Calculated properties

compound & system & method & remark & d_Ag–C (4 nearest C) [angstrom] & k$_{stretch}$(Ag–C) for the 4 nearest C atoms [eV/Å²] \\
\hline
diamond (carbon) & silver substitutional, uncharged, 3 unpaired e⁻ & DFT (PBEsol) & from a small supercell, whose images affect the defect strongly & 1.88 & 23.9 \\
4H-silicon carbide & silver replacing silicon, 4H, Si(h) site, neutral charge state, 3 unpaired electrons & r2SCAN meta-GGA & - & 2.14 & 5.9 \\